Computed values

1. K2Ti4O9 (C2/m), at 8 GPa: hybrid DFT (HSE06) V/N 12 Å³/atom